Calculated properties

r2SCAN+rVV10//rev-vdW-DF2 run on reaction Al(CH3CH(CH2)CH3)2(Cp)* → Al(CH3CH(CH2)CH3)2* + (Cp)* on Al/Cu-terminated η2-CuAl(001) (axes b < c < a) (remark: this method puts whole depositions too far uphill; an adsorbate's ring lies on the surface, and has nearly left its metal) finished: reaction energy relative to isolated adsorbed species, without coadsorbate interactions = -0.33 eV
harmonic transition-state theory on r2SCAN+rVV10//rev-vdW-DF2 run on reaction MoCp2Cl* → MoCp2* + Cl* on Mo(110) (remark: the same calculation in rev-vdW-DF2 missed its lab check on barriers; an adsorbate's ring lies on the surface, and has nearly left its metal) finished: base-10 logarithm of the forward reaction rate constant in s⁻¹ at 200 °C = 10.7, base-10 logarithm of the forward reaction rate constant in s⁻¹ at 300 °C = 11.0, base-10 logarithm of the forward reaction rate constant in s⁻¹ at 400 °C = 11.3, log10 of the backward rate constant in site⁻¹ s⁻¹ at 300 °C and unit coverages = 8.3
harmonic transition-state theory on optB88-vdW//rev-vdW-DF2 run on the reaction SiClN(CH3)2* → SiN(CH3)2* + Cl* on Si-terminated MnP-type RhSi(011) (axes b < a < c) (remark: the same calculation in rev-vdW-DF2 missed its lab check on barriers) finished: base-10 logarithm of the forward reaction rate constant in s⁻¹ at 200 °C = 6.7, base-10 logarithm of the forward reaction rate constant in s⁻¹ at 300 °C = 7.7, base-10 logarithm of the forward reaction rate constant in s⁻¹ at 400 °C = 8.5, log10 of the backward rate constant in site⁻¹ s⁻¹ at 300 °C and unit coverages = 9.6
r2SCAN+rVV10//rev-vdW-DF2 run on reaction RhO(EtCp)* → Rh(EtCp)* + O* on Rh(100) (remark: this method puts whole depositions too far uphill; a bond is so stretched that an adsorbate may be little more than its pieces) finished: reaction energy relative to isolated adsorbed species, without coadsorbate interactions = -0.08 eV